First-principles data

* InGaZnO₄ quenched into the amorphous state at 270 K ps⁻¹, O atom (bonded to 2 In and 2 Zn at 1.90 to 2.38 Å), defect-free, melt-quenched sample 1: LAK on r2SCAN geometries (remark: such values missed their lab check; a learned potential made the glass) quadrupole coupling C_Q of ¹⁷O 3.06 MHz
* α-cristobalite SiO₂(101) at a hydroxyl coverage of 4.9 nm⁻² (one OH per silanol Si), reaction O-TaCl4* + H → O-TaCl3* + HCl (ligand's removal by a hydrogen atom; following O-H* + TaCl5 → O-TaCl4* + HCl; the grafted Ta is bonded to one O and one OH of the surface), computational cell spanning 1.63 nm^2: r2SCAN+rVV10 (remark: not checked against measurements) reaction energy (from the separated reactants to the separated products) -0.73 eV, reaction energy (from the separated reactants to the adsorbed products, before desorption) -0.82 eV, desorption energy of the gaseous product 0.09 eV